[GGA-PBEsol] CaAl6 (P42/mnm): enthalpy of formation = -0.1 eV/atom
[r²SCAN] H|Si4|CH3 at +1% strain with 24.5×10¹² holes per cm²: electric-field-induced band gap shift = -47 meV
[r2SCAN+rVV10] rhombohedral yttrium oxide fluoride (YOF) (R-3m, rhombohedral): net magnetization = 0.0 μB per atom
[HSE] CuPt-ordered Ga2AsP (R3m): calculated minimum direct energy gap = 1.75 eV [measured: GaP0.5As0.5 (alloy, F-43m): smallest direct gap 2.04 eV (polycrystal, 1e+17 carriers per cm³, 300 K, electroreflectance)]
[r²SCAN] TiN: the TiN(001) surface with 1 Hf, 1 N and 2 H added, structure a74be2: energy relative to the starting structure = -0.43 eV
[r2SCAN+rVV10] orthorhombic CdSb2O6 (P2_12_12, orthorhombic): density = 7.11 g cm⁻³, E_coh per atom = 4.11 eV/atom
[r2SCAN+U] VMoO5 (Cm): density = 4.10 g cm⁻³
[r²SCAN] BaTh2N3 (P-3m1): net magnetization = 0.0 μB per atom